DFT results

Formula; System; Method; net spin population on the first reactant fragment
PtF₆ + HI → PtF₅I + HF protolysis transition state in the gas phase; triplet path, step 2 of 2; ωB97X-D3(BJ); 0.48
prereactive complex in the gas-phase abstraction reaction of TaI₅ with GeH₃ forming TaI₄ and GeH₃I; doublet; ωB97X-D3(BJ); 0.13